Calculated properties

When a neutral N vacancy in Y3Mg3N (Fd-3m) is calculated with r2SCAN meta-GGA, the change of the net moment by a vacancy is 0.00 μB.
We ran r2SCAN meta-GGA on a neutral O vacancy defect in parakeldyshite (Na2ZrSi2O7) (P-1, #2) and found that its change of the net moment by a vacancy is 0.00 μB.
We ran r2SCAN meta-GGA on a neutral Te vacancy defect in CuGeAsTe (Pca21, #29) and found that its change of the net moment by a vacancy is 0.00 μB.
When a neutral Pd vacancy defect in SrPdCu (Pnma, #62) is calculated with r2SCAN meta-GGA, the change of the net moment by a vacancy is 0.00 μB.